Simulation summary

crystal; space group; system; theory; remark; result
ruthenium cyclo[CCHCHCHCH] species on Al/Ru-terminated RuAl(110); -; -; rev-vdW-DF2; an adsorbate's ring lies on the surface, and has nearly left its metal; "net Bader charge on the adsorbate -0.92 e; work function change on adsorption (one adsorbate per 1.01 nm²) -0.52 eV; highest harmonic wavenumber of the adsorbate 3099 cm-1"
initially clean Cu(100) after adsorption of 7.9 S atoms per nm²; -; reaction S(g) → S(surface), 1.01 nm² cell; r2SCAN+rVV10; this method missed its lab check; mean reaction energy (from zero up to this coverage) -4.70 eV
SiMe3(OMe) adsorbed on bare monoclinic ZrO2(-111); -; coverage 0.75 per nm², intact; r2SCAN+rVV10; at best metastable, as a reacted form is lower in r2SCAN+rVV10; "net Bader charge on the adsorbate 0.03 e; vacuum level shift on adsorption -0.86 eV"
SiH2Cl2 on nickel-terminated δ-Ni2Si(100) (axes b < a < c) with a pre-existing chlorine coverage of 5.7 atoms per nm²; -; 1.05 nm² cell; r2SCAN+rVV10//rev-vdW-DF2; "the same calculation in rev-vdW-DF2 missed its lab check on clean surfaces; the layer rearranges into a higher form than its reference, and a lower one may exist; it may split as it lands"; change in adsorption energy from the clean surface (positive if weaker) 0.55 eV
Ge segregant at the N-terminated Rh(111)/TiN(111) coincidence interface; -; one solute atom per 1.00 nm², matched at 16:13 surface cells, rotated by 13.9°, TiN strained by -0.4% and -0.4%; r2SCAN meta-GGA; "this method missed its lab check; an idealized interface, with no sites tried inside the TiN; the host has moments that may be an artifact"; "Rice-Wang change in the work of separation per solute atom (negative if embrittling) (solute on the Rh fracture surface) -0.80 eV; change in the work of separation per area (solute on the Rh fracture surface) -0.13 J/m²"
monoclinic Ga2O3; -; Fe on the Ga site neighboring Zn on the Ga site, charge -1, spin 5/2, on the Ga site with 4 O at a mean 1.84 Å and the Ga site with 6 O at a mean 2.00 Å, about C1 symmetry, nucleus: Zn with 4 O at 1.92 to 1.96 Å, part of the defect, 3.27 Å from the atom with the most spin; HSE06 hybrid DFT; the isotropic part lacks core polarization; "isotropic ⁶⁷Zn hyperfine coupling a 0.91 MHz; axial ⁶⁷Zn hyperfine coupling b (A∥ = a + 2b) 0.25 MHz"
the reaction CpH* → (Cp)* + H* on Si-terminated HfSi(210) (axes b < c < a); -; -; harmonic transition-state theory on r2SCAN+rVV10//rev-vdW-DF2; "the same calculation in rev-vdW-DF2 missed its lab check on barriers; the saddle is mainly another motion than the bond's breaking"; "log10 of the forward rate constant in s⁻¹ (200 °C) 8.6; log10 of the forward rate constant in s⁻¹ (300 °C) 9.4; log10 of the forward rate constant in s⁻¹ (400 °C) 10.0; log10 of the backward rate constant in s⁻¹ (300 °C, per site at unit coverages) 2.6; log10 of the reaction probability per collision from the gas (300 °C) 0.0"
amorphous In-Ga-Zn oxide (In:Ga:Zn = 5:1:6); -; "O atom (of a hydroxyl; neighbours Zn at 2.02 Å (which has 4 O), In at 2.12 Å (5 O), In at 2.37 Å (6 O); H at 0.972 Å; 0.97 Å from the defect) at two interstitial H from a split H2 (charge 0; as one H on metal and a hydroxyl; the metals nearest to either H are Zn at 1.7 Å, Zn at 1.8 Å, In at 2.7 Å, Zn at 2.7 Å and Zn at 2.7 Å)"; r2SCAN meta-GGA; "not checked against measurements; a learned potential made the glass; with the core hole its sign may differ"; "initial-state O 1s binding-energy shift (relative to its element's mean in the defect-free film) 1.16 eV; initial-state O 1s binding-energy shift (relative to the same atom without the defect) 1.81 eV"
silanol-terminated SiO2 (α-cristobalite, (101) face) with 4.9 single ≡Si–OH sites per nm²; -; "N atom (in H5N2Si; bonded to H, N and Si) of the adsorbed product of the step O-SiH3* + N2H4 → O-SiH2(NHNH2)* + H2 (earlier: SiH3(NiPr2) binds at O-H and loses NiPr2 as HNiPr2), coverage 0.61 per nm²"; HSE06 ΔSCF on r2SCAN+rVV10 geometries; "its lab check passed, but had no case like this; the product may have lower forms"; core-level N 1s binding energy (from the vacuum level of the adsorbate-free surface, calibrated to one measured line) 405.36 eV
bare Ru(0001); -; band of the twist of CH2 bonded to C and two Ru (one mode per cell) at the reacting site after the step Et* → CH2=CH2* + H* (earlier: Et is adsorbed alone), 1.0 nm² cell; DFT (PBEsol); "such values missed their lab check in r2SCAN+rVV10; the product may have lower forms"; harmonic wavenumber 806 cm-1
second transition state in the aqueous cleavage of the Zr-N bond of Zr(OH)3-NHZr(OH)3 (a cluster model of the oxidised surface of a nitride of Zr) by H3PO4; -; "3 further explicit waters, etchant at 1 mol/L, a path on which the metal first binds the new group; at this point: Zr-N breaks"; ωB97M-V/SMD//B3LYP-D4; -; "Zr-N Wiberg bond order (bond to the leaving group) 0.05; intrinsic atomic orbital charge on the central Zr 1.77 e; intrinsic atomic orbital charge on the leaving N -0.96 e"
B on Si's site with added H near the interface of nitrided SiO2 on 4H-SiC(11-20); -; 1.9 Å into the 4H-SiC from interface 1; HSE06 hybrid DFT; "one site in one model; its depth differs with its charge"; net spin moment (charge state -2) 0.00 μB
c-BN; -; Mg on the B site neighboring Si on the B site, in its lowest form at each charge; HSE06 hybrid DFT; "a charge isn't stable at this strain; not checked against measurements"; change in formation energy at +2% biaxial strain in the (001) plane in the most favourable orientation (charge +1, Fermi level at the valence band top) -1150 meV
zinc-blende InP; F-43m, #216; Mg on the In site neighboring antisite P on the In sublattice, in its lowest form at each charge; HSE06 hybrid DFT; -; "transition level above the valence band top at a hydrostatic volume change of -1.5% (+1/0) 1.245 eV; transition level above the valence band top at a hydrostatic volume change of +1.5% (+1/0) 1.195 eV; transition level above the valence band top at -2% biaxial strain in the (001) plane in the most favourable orientation (+1/0) 1.158 eV; transition level above the valence band top at +2% biaxial strain in the (001) plane in the most favourable orientation (+1/0) 1.056 eV; transition level above the valence band top at -1% strain under uniaxial stress along [110] in the most favourable orientation (+1/0) 1.147 eV; transition level above the valence band top at +1% strain under uniaxial stress along [110] in the most favourable orientation (+1/0) 1.155 eV"
polar orthorhombic (Pca21) HfO2 with Ti on 12.5% of the cation sites; -; (111) film at +2% biaxial strain, one quasi-random Hf28Ti4O64 cell, uniform polarization reversal through the tetragonal structure; HSE06 on r2SCAN+rVV10 geometries; the tetragonal structure is distorted; computed band gap (at the transition state) 4.69 eV
tetragonal (P42/nmc) Hf0.5Zr0.5O2:Zn with Zn at a cation-site fraction of 3.12% and compensating V_O at an O-site fraction of 1.56%; -; clamped to the polar phase's (111) plane at +2% biaxial strain, in its own lowest orientation, one quasi-random Zr16Hf15ZnO63 cell; DFT (PBEsol); "not checked against measurements; the tetragonal cell is distorted, and is tetragonal only on average"; mean optical permittivity 5.27
amorphous GeSe; -; reaction Ge-Se + HF → Ge-F + H-Se of one molecule with one Ge-Se bond, at one 2.4 Å bond picked as typical, with the attacked Ge bonded to 2 Se and 2 Ge, and the leaving Se to 2 Ge at an angle of 96° to the bond; transition-state theory on r2SCAN+rVV10; "not checked against measurements; a learned potential made the glass; the attacked bond doesn't fully break; no tunnelling or back reaction"; log10 of the prefactor in s⁻¹ (including the zero-point term, 900 °C) 13.2
the reaction Al(iPr-amd)(CH3)2* → Al(iPr-amd)(CH3)* + CH3* on Al-terminated Ni2Al3(10-11); -; iPr-amd: N,N'-diisopropylacetamidinate; RPBE//rev-vdW-DF2; this method puts whole depositions too far uphill; reaction energy (each species adsorbed separately) -1.04 eV
hydroxylated monoclinic HfO2(-111), with 2.3 terminal OH, 2.3 bridging OH and 2.3 H2O per nm²; -; reaction O-H* + Ta(NMe2)5 → O-Ta(NMe2)4* + HNMe2 (first ligand exchange), 1.31 nm² cell; rev-vdW-DF2//r2SCAN+rVV10; "r2SCAN+rVV10 missed its lab check on barriers; the path ends above the lowest product, and the step's own rise may be far lower"; overall barrier (largest rise from any state to a later one, desorption included) 0.55 eV
(111)-oriented β-PbF2 surface; -; reaction Pb(C2H5)* + F* + C2H6(g) → Pb(C2H5)2* + HF(g) at a top Pb atom (originally bonded to 7 F), 1.35 nm² cell; RPBE//r2SCAN+rVV10; "not checked against measurements; a state may be metastable; includes a rearrangement of the surface; may include a rearrangement of the surface"; reaction energy of the ligand's uptake 1.80 eV
Si3H8 adsorbate on the Si termination of Mo3Si(110) with an existing CO adlayer (3.0 CO nm⁻²); -; 1.35 nm² cell; RPBE//rev-vdW-DF2; "the same calculation in rev-vdW-DF2 missed its lab check on clean surfaces; it may split as it lands"; "adsorption energy (negative if bound) -0.85 eV; change in adsorption energy from the clean surface (positive if weaker) 0.10 eV"
polar orthorhombic (Pca21) HfO2 with Eu on 18.8% of the cation sites and compensating vacancies on 4.69% of the O sites; -; stress-free, one quasi-random Hf26Eu6O61 cell; r2SCAN+rVV10; "the polar phase is strongly distorted; a more distorted form of the stress-free polar phase is lower"; "mean static permittivity (at fixed strain) 25.1; static permittivity along the long axis a (at fixed strain) 21.8; static permittivity along b (at fixed strain) 23.6; static permittivity along the polar axis c (at fixed strain) 30.0"
the reaction TiF4* → TiF3* + F* on Al-terminated Al3Ti(110) precovered with 5.7 C2H5 per nm²; -; 1.4 nm² cell; rev-vdW-DF2; "this method missed its lab check on clean surfaces' barriers; the barrier may be too high, as the path starts above the reactants' lowest state; the saddle has no imaginary mode on a rigid slab; the layer rearranges into a higher form than its reference, and a lower one may exist; any barrier to entering the layer is left out"; energy of the transition state relative to the gas-phase reactant 0.05 eV
an O vacancy near the interface of amorphous HfO2 on monolayer MoS2; -; 3.1 Å into the amorphous HfO2 from interface 1, total charge +2, reaction: among the atoms of H in the O vacancy + H on a nearby anion, a step that breaks O-H and forms Hf-H, O-H and O-H; r2SCAN+rVV10 + transition-state theory with a kT/h prefactor; "one path at one site in one model; a more direct path may be much lower; not checked against measurements"; "log10 of the zero-point-corrected forward rate per second (at 125 °C) -6.1; log10 of the zero-point-corrected forward rate per second (at 400 °C) 1.9; log10 of the zero-point-corrected reverse rate per second (at 125 °C) -2.4; log10 of the zero-point-corrected reverse rate per second (at 400 °C) 4.1"
N3≡Ga• dangling bond near the SiO2/GaN polar-face interfaces; -; 0.7 Å into the GaN from interface 1, the Ga face, (0001), of GaN against SiO2, total charge 0, reaction: Ga• + NH3 → Ga-NH2 + H; LC-ωPBE; "one path at one site in one model; the dangling bond's spin starts on another atom; the released atom ends up bonded, not free; only one step of a longer route, starting from an intermediate; not checked against measurements"; "energy of the initial state relative to the neutral dangling bond alone and NH3 in the gas -1.38 eV; energy of the transition state relative to the neutral dangling bond alone and NH3 in the gas 0.13 eV; energy of the final state relative to the neutral dangling bond alone and NH3 in the gas -0.25 eV"
HfZrO4; Pc; Mg on Hf's site next to interstitial H, polar orthorhombic phase, Hf and Zr in alternate (001) planes, charge 0, spin 1/2, about C1 symmetry, nucleus: Mg with 7 O at 2.06 to 2.36 Å and 1 H at 2.14 Å, part of the defect, 2.1 Å from the atom with the most spin; HSE06 hybrid DFT; "this charge is never the stable one; the isotropic part lacks core polarization"; "principal ²⁵Mg hyperfine value (smallest in size) 2.36 MHz; principal ²⁵Mg hyperfine value (middle in size) 3.09 MHz; principal ²⁵Mg hyperfine value (largest in size) 3.09 MHz"
oxygen-deficient brookite TiO2 with 1 O vacancy and 2 Ti-site In per 16 f.u.; -; lowest arrangement found, stress-free, space group P1; HSE06 on r2SCAN+rVV10 geometries; "not checked against measurements; the brookite cell's phonons weren't tested"; computed band gap 4.16 eV
N dangling bond (backed by three Si) with added F near the interface of Si3N4 on Si(111); -; 5.1 Å into the amorphous Si3N4 from interface 1; HISS; "one site in one model; the site was built around H, so may be tight; a lower structure may be missing; not checked against measurements"; "passivation reaction energy (negative if exothermic) exchanging atoms with F2 molecules (Fermi level at mid-gap of Si) 0.60 eV; passivation reaction energy (negative if exothermic) from HF, releasing 1/2 H2 (Fermi level at mid-gap of Si) 3.64 eV"
organosilica glass (SiCOH) with Si:CH3 = 3:1 (model composition Si30C10O55H30); -; reaction Si-O + CH3OH → Si-OCH3 + H-O of one molecule with one Si-O bond, at one 1.64 Å bond picked as typical, with the attacked Si bonded to 3 O and 1 C, and the leaving O to 2 Si at an angle of 132° to the bond; r2SCAN+rVV10; "barely checked against measurements; the glass is a bond-switching model; probably about 0.2 eV too low, to judge by coupled cluster on molecules"; "transition-state energy (relative to the free gas and the empty glass) 1.18 eV; activation barrier (from the molecule's lowest state beside the bond) 1.66 eV"
amorphous mixed oxide of indium, gallium and zinc in the atomic proportions 3:1:2; -; "Ga atom (bonded to 4 O; 3.38 Å from the defect) at an O vacancy with one H 2.8 Å away (charge -1; as H on metal; the missing O was bonded to 2 In, 1 Ga and 1 Zn; the metals nearest to the vacant site are In at 1.5 Å, In at 2.1 Å, Zn at 2.2 Å, Ga at 2.2 Å and Ga at 3.4 Å)"; r2SCAN meta-GGA; "such values missed their lab check; a learned potential made the glass; metals trap two of the electrons, and in HSE06 such forms are almost never as stable as charge +1"; "quadrupole coupling C_Q of ⁷¹Ga 22.6 MHz; field-gradient asymmetry η 0.37"
rhombohedral AlLaO3; -; Nb on the Al site; DD-RSH-CAM; -; "highest stable charge 2 e; lowest stable charge -1 e"
the reaction CH3CH(CH3)NC(CH2)NCH(CH2)CH2* → CH3C(CH3)NC(CH2)NCH(CH2)CH2* + H* on Ni/Si-terminated NiSi(010) (axes b < a < c); -; -; harmonic transition-state theory on r2SCAN+rVV10//rev-vdW-DF2; the same calculation in rev-vdW-DF2 missed its lab check on barriers; "log10 of the forward rate constant in s⁻¹ (200 °C) 3.7; log10 of the forward rate constant in s⁻¹ (300 °C) 5.5; log10 of the forward rate constant in s⁻¹ (400 °C) 6.7; log10 of the backward rate constant in s⁻¹ (300 °C, per site at unit coverages) 6.2"